Computed values

| Formula | Space group | Theory | Density [g/cm³] | Mean distance to the nearest neighbour [Å] | Lattice constant a [Å] | Lattice constant b [Å] | Lattice constant c [Å] | Mean distance from Si to its 6 nearest neighbours [Å] |
|---|---|---|---|---|---|---|---|---|
| triclinic ordered Sn₀.₂₅Si₀.₂₅Ge₀.₅O₂ | P1̄, #2 | DFT-PBEsol | 6.015 | 1.845 | 4.475 | 5.305 | 5.305 | 1.819 |